First-principles data

The reaction [C4H7O]* + HfCl4 → Cl* + [C4H7O]HfCl3* at a full inhibitor layer of butanoic acid (bound by nPrCOOH → C4H7O* + O* + ½ H2; 4.0 per nm²) on bare W(110) (1.48 nm² cell) was studied in r2SCAN+rVV10, where its Bader charge of the reacting W atom at the transition state equals 0.78 e, its Bader charge of the reacting O atom at the transition state equals -1.16 e, its Bader charge of the reacting Hf atom at the transition state equals 2.42 e and its Bader charge of the reacting Cl atom at the transition state equals -0.56 e.